{"formula": "magnesium silicon nitride", "sg": "No. 160", "case": "biaxially strained by +3% in the (0001) plane", "xc": "DFT (PBE)", "strain-induced change in total energy [meV per atom]": 21.49, "mean in-plane normal stress in the tension-positive convention [GPa]": 9.920}
{"formula": "Cd4ZnSeS4", "sg": "Cm", "case": "+2.4% uniaxial strain along [010], other dimensions held", "xc": "SevenNet-l3i5 (machine-learned potential)", "strain-induced change in total energy [meV per atom]": 3.520, "uniaxial tensile stress (negative in compression) [GPa]": 1.828}
{"formula": "Nb2W2Mo", "sg": "No. 8", "case": "biaxially strained by -3% in the (001) plane", "xc": "PET-OMat-S (machine-learned potential)", "strain-induced change in total energy [meV per atom]": 28.19, "mean in-plane normal stress in the tension-positive convention [GPa]": -9.264}
{"formula": "RbKH4N2", "sg": "Pm", "case": "+0.75% uniaxial strain along [100]", "xc": "PET-OMAD-S (machine-learned potential)", "strain-induced change in total energy [meV per atom]": 0.057, "uniaxial tensile stress (negative in compression) [GPa]": 0.173}
{"formula": "ScSbSe2Te", "sg": "No. 160", "case": "+1.6% biaxial strain in (0001), no Poisson relaxation", "xc": "PBE+D3(BJ)", "strain-induced change in total energy [meV per atom]": 3.958, "mean in-plane normal stress in the tension-positive convention [GPa]": 1.559}
{"formula": "NaLiSbNbS6", "sg": "No. 146", "case": "uniaxially strained by +4.5% along [0001]", "xc": "PET-OMAD-S (machine-learned potential)", "strain-induced change in total energy [meV per atom]": 3.712, "uniaxial tensile stress (negative in compression) [GPa]": 1.032}
{"formula": "carbon", "sg": "No. 227", "case": "biaxially strained by +2% in the (110) plane", "xc": "DFT (PBE)", "strain-induced change in total energy [meV per atom]": 15.83, "mean in-plane normal stress in the tension-positive convention [GPa]": 22.36}
{"formula": "rhombohedral antimony", "case": "biaxially strained by +2.25% in the (0001) plane", "xc": "PET-MAD-S 1.6 (machine-learned potential)", "strain-induced change in total energy [meV per atom]": 7.416, "mean in-plane normal stress in the tension-positive convention [GPa]": 1.652}
{"formula": "Ba2ZrSnO6", "sg": "No. 123", "case": "uniaxially strained by -1.5% along [001]", "xc": "DFT (PBEsol)", "strain-induced change in total energy [meV per atom]": 3.028, "uniaxial tensile stress (negative in compression) [GPa]": -4.358}
{"formula": "Cs2LiInCl6", "sg": "P4/mmm", "case": "+0.8% biaxial strain in the (001) plane", "xc": "MACE-MPA-0 (machine-learned potential)", "strain-induced change in total energy [meV per atom]": 0.500, "mean in-plane normal stress in the tension-positive convention [GPa]": 0.309}
{"formula": "Au3PdSn4", "sg": "No. 10", "case": "+2% [100] uniaxial strain, lateral dimensions fixed", "xc": "PET-OMat-S (machine-learned potential)", "strain-induced change in total energy [meV per atom]": 3.296, "uniaxial tensile stress (negative in compression) [GPa]": 2.198}
{"formula": "GeSb2SeTe3", "sg": "R3m", "case": "-1.6% biaxial strain in the (0001) plane", "xc": "rev-vdW-DF2", "strain-induced change in total energy [meV per atom]": 3.448, "mean in-plane normal stress in the tension-positive convention [GPa]": -1.187}